formula	space group	system	theory	remark	result
gas-phase reaction MoO2Br2 + Si(OH)(CH3)(OSiH3)2 → MoO2(OSi(CH3)(OSiH3)2)Br + HBr	-	second reactant: a molecular model of a silanol beside a methyl; surface modeled: a low-k organosilicate	transition-state theory with Eckart tunneling on r2SCAN-D4//ωB97X-D3(BJ)	not checked against measurements	common logarithm of the high-pressure limiting rate coefficient in cm³ molecule⁻¹ s⁻¹ at 100 °C -20.1; common logarithm of the high-pressure limiting rate coefficient in cm³ molecule⁻¹ s⁻¹ at 200 °C -19.5; common logarithm of the high-pressure limiting rate coefficient in cm³ molecule⁻¹ s⁻¹ at 300 °C -19.1; common logarithm of the high-pressure limiting rate coefficient in cm³ molecule⁻¹ s⁻¹ at 400 °C -18.8
dissociation of adsorbed CH3CNCH3 into adsorbed CH3CNCH2 and H on the Al/Ir-terminated IrAl(110) surface	-	-	harmonic transition-state theory on optB88-vdW//rev-vdW-DF2	the same calculation in rev-vdW-DF2 missed its lab check on barriers; a stray imaginary mode, so a lower structure may lie near	log10 of the rate constant of the forward reaction in s⁻¹ at 200 °C 2.3; log10 of the rate constant of the forward reaction in s⁻¹ at 300 °C 4.1; log10 of the rate constant of the forward reaction in s⁻¹ at 400 °C 5.5; lg(k_rev/s⁻¹) at 300 °C, site-normalised, unit coverages 7.2
zincblende Si0.5Ge0.5	-	Co in an interstitial position, alloy with ordered site occupancy, spin-only moment 2 μ_B at charge state +1, 3 μ_B at charge state 0	DFT-r2SCAN	such values missed their lab check	full width at half maximum of the emission band at 0 K for electron capture at charge +1 0.04 eV; emission FWHM at 0 K for hole capture in charge state 0 0.04 eV
atomic O adsorbed on fluorinated bixbyite Y2O3(111), with 3.1 bridging F per nm²	-	coverage 0.52 per nm²	r2SCAN+rVV10	-	deformation energy of the surface 0.66 eV; interaction term of the adsorption energy, with adsorbate and surface in their deformed geometries -3.65 eV; non-local dispersion part of the adsorption energy -0.10 eV; change in zero-point energy upon adsorption 0.08 eV; highest normal-mode wavenumber of the adsorbate in the harmonic approximation 864 cm^-1
amorphous SrTiO3	-	reaction Ti-O + H2O → Ti-OH + H-O of one molecule with one Ti-O bond, at one 1.8 Å bond picked for a low transition state, with the attacked Ti bonded to 5 O, and the leaving O to 1 Ti and 3 Sr at angles of 100°, 100° and 106° to the bond	r2SCAN+rVV10	this method missed its lab check on reaction energies; a learned potential made the glass; other bonds change too; the search is unsure in glasses with a metal; the attacked bond doesn't fully break	Gibbs energy of reaction ΔrG (25 °C, all partial pressures 1 bar) -0.25 eV; Gibbs energy of reaction ΔrG (400 °C, all partial pressures 1 bar) 0.38 eV; Gibbs energy of reaction ΔrG (900 °C, all partial pressures 1 bar) 1.18 eV
Mo monomer at an A step (square microfacet) on Co(0001)	-	-	transition-state theory on r2SCAN+rVV10 with RPBE's prefactor	this method missed its lab check on barriers; functionals disagree on its spin; the prefactor is assumed, and may be tenfold off	rate constant k(25 °C) per path for descent of the step by the exchange mechanism 2e+10 s⁻¹; rate constant k(100 °C) per path for descent of the step by the exchange mechanism 5.5e+10 s⁻¹
[Zr(C2H4NO2)(OH)3(H2O)] species in an aqueous medium	-	distorted octahedral, singlet, ligand bound by 1 O on N and 1 carbonyl O, protonated at amide N; ligand, in any protonation state: acetohydroxamate	B3LYP-D4/C-PCM with no outer waters	-	bond length from Zr to the ligand's O on N 2.156 Å; bond length from Zr to the ligand's carbonyl O 2.256 Å; minimum zirconium–oxygen bond length to an OH ligand 2.008 angstrom; length of the longest zirconium–hydroxide bond 2.015 angstrom; Zr–OH₂ distance 2.399 angstrom
ordered Hf0.5Zr0.5O2	Pc	C atom occupying an O lattice site, alloy with ordered site occupancies, energetically preferred defect structure taken separately for each charge	DFT-r2SCAN	not checked against measurements	ΔV_rel (q = -2, EF = EV) 8.4 Å³; relaxation volume at charge -2, Fermi level at the bottom of the conduction band 4.2 Å³; dΔE_f/dε for (001) in-plane biaxial strain (positive in tension), q = -2, εF = 0 at the VBM -111 meV/%; strain derivative of the defect formation energy under uniaxial tension along [100], charge state -2, Fermi level at the VBM 19 meV/%
P42/nmc ZrO2 containing 3.12 cation% Gd, 3.12 cation% Ga and compensating vacancies on 1.56% of O sites	-	fully relaxed, single Zr30GdGaO63 SQS	r2SCAN+rVV10	not checked against measurements	direction-averaged optical permittivity 5.03
monoclinic As2Se3	P21/c	interstitial N, with the pure elements as reservoirs	rev-vdW-DF2 with HSE06 band edges	a lower state may be missing; not checked against measurements	formation energy (EF = Eg/2) 1.79 eV; most stable charge state with the Fermi level at midgap -1 e
rutile-type TiO2 with 2 substitutional La on the Ti sublattice and 1 vacancy on the O sublattice per 8-formula-unit cell	-	lowest-energy configuration in the search, zero-stress geometry, symmetry P1, a ≤ b along the parent rutile axes	DFT-PBEsol	not checked against measurements; the rutile cell is probably only metastable; the rutile cell is partly reconstructed	lattice parameter a 5.105 angstrom; cell parameter along the b axis 5.124 angstrom; lattice parameter c 3.043 angstrom; formula unit volume Vfu 38.57 Å³; max. cell-angle deviation from 90° 13.5 deg
Mo(110) with one threefold-site O atom per two top-layer Mo atoms (2×1 periodicity)	-	Cl atom (bonded to 3 Mo of the surface) of reacted Si(nPr)Cl3 (split into C3H7Cl2Si (on O) and Cl (on Mo)), adsorbate coverage of 0.89 per nm²	r2SCAN ΔSCF on r2SCAN+rVV10 geometries	its lab check passed, but had no case like this; other products may be lower	Cl 2p3/2 core-level binding energy relative to EF (calibrated against one experimental peak) 199.11 eV
gaseous OsH3⁺	-	triplet, cation of: osmium trihydride	PBE0-D3(BJ)//ωB97X-D3(BJ)	the singlet is spin-contaminated, so the true gap is probably about twice this	singlet–triplet electronic energy gap (ES − ET) 0.37 eV
SiO2/Si(110) (model 2)	-	model's only O atom bonded to one H and one Si in the amorphous SiO2 in a stack	PBEsol on HSE06 geometries	atoms' shifts narrowly missed their lab check; one small model of the interface	initial-state O 1s BE shift vs. the mean BE inside a-SiO2 -0.17 eV
an O vacancy in amorphous InGaZnO4 (cooled at 270 K/ps)	-	168-atom sample no. 8	HISS	a learned potential made the glass; not checked against measurements; corrected for the glass's own relaxation	defect level +2/0 below EC (positive = below the CBM), with each charge state at its minimum-energy site 0.15 eV
the reaction Ir(C2H4)2(acac)(g) + 16 H2O(g) → Ir(s) + 9 CO2(g) + 47/2 H2(g)	-	acac: acetylacetonate	r2SCAN+rVV10//rev-vdW-DF2	this method missed its lab check, putting depositions too far uphill	electronic energy of reaction 9.29 eV; Gibbs reaction energy at 200 °C, all gases at 1 bar each -2.96 eV; Gibbs reaction energy at 300 °C, all gases at 1 bar each -4.64 eV; Gibbs reaction energy at 400 °C, all gases at 1 bar each -6.38 eV
H-decorated O vacancy near the interface of amorphous HfO2 on amorphous InGa3Zn2O8	-	a-InGa3Zn2O8 side of interface 2, d = 0.7 Å	DFT-HSE06	one site in one model; a lower structure may be missing; the passivant doesn't stay bonded at the defect; a nearby site is lower; a lower state of another sort isn't counted; includes a wider rearrangement of the stack; its depth differs with its charge; not checked against measurements	ΔE_pass relative to H2 molecules, EF at mid-gap of a-InGa3Zn2O8 (negative = exothermic) -1.48 eV
polar orthorhombic (Pca21) ZrO2 with Ca on 3.12% of the cation sites and compensating vacancies on 1.56% of the O sites	-	(001) film at -1% biaxial strain, one quasi-random Zr31CaO63 cell, uniform polarization reversal with oxygen crossing the cation planes, through Pbcm	DFT (LDA)	the same calculation in r2SCAN+rVV10 missed its lab check; real films switch at far lower fields	intrinsic Ec from the steepest slope of the path (forward) 16.1 MV/cm; intrinsic coercive field from the maximum slope of the switching path, backward 16.0 MV/cm
V_O defect in the interface region of a-Al2O3 on a-InGaZnO4	-	1.2 Å into the amorphous Al2O3 from interface 1, total charge +1, reaction: H in the O vacancy → the vacancy + H on a nearby anion	DFT-r2SCAN	one path at one site in one model; the reactants have a lower arrangement; the products have a lower arrangement; not checked against measurements	energy of reaction (final minus initial state) 1.01 eV
amorphous WO3 slab with a surface OH density of 4.1 per nm², modeling the native oxide on tungsten	-	HfCl4 adsorbed on a full inhibitor layer of acetic acid (bound by AcOH + OH* → C2H3O2* + H2O; 3.4 per nm²), less one molecule per cell,, 1.46 nm² surface unit cell, gas-phase pressure of 10 Pa	transition-state theory on rev-vdW-DF2//r2SCAN+rVV10	not checked against measurements; a structure isn't fully relaxed; one patch of a glass that a learned potential made; with estimated vibrations	log10 θeq of the intact molecule at 250 °C, neglecting reactions -2.2
gas-phase reaction LaEt3 + NH3 → LaEt2(NH2) + C2H6	-	-	CCSD(T)//PBE0-D3(BJ)	not checked against measurements	ΔH(298 K) of reaction -111.0 kJ/mol
tin-doped In2O3 (Ia-3) containing 4.8×10²⁰ cm⁻³ of substitutional Sn_In (1.56% of that sublattice)	-	periodic neutral impurity centers of point group -3, first coordination shell of 6 O, pristine r2SCAN lattice vectors, non-SOC calculation	DFT-r2SCAN	not checked against measurements; another form is close in energy, and other methods may prefer it	Fermi energy referenced to the CBM (RBA, dopant-free host, same electron density) 0.845 eV; rigid-band density of states at the Fermi level of the undoped host at the same electron concentration 1.1e+21 per eV per cm³
pristine AlN(10-10)	-	surface Al atom (bonded to 3 N, and to C of the adsorbate; 0.1 Å above the adsorbate-free surface's top heavy atom) beside intact adsorbed AlMe3, adsorbate coverage of 1.08 per nm²	HSE06 ΔSCF on r2SCAN+rVV10 geometries	its lab check passed, but had no case like this; at best metastable, as a reacted form is lower	binding energy offset of the aluminum 2p3/2 photoemission peak from the substrate's own peak 0.57 eV
SiBr2I2 adsorbed on Si-terminated tetragonal MoSi2(112)	-	-	r2SCAN+rVV10//rev-vdW-DF2	the same calculation in rev-vdW-DF2 missed its lab check; an adsorbate has partly split	adsorption energy E_ads (negative = bound) -1.74 eV; formation energy w.r.t. HBr(g) + SiH4(g) + HI(g) + H2(g) -4.67 eV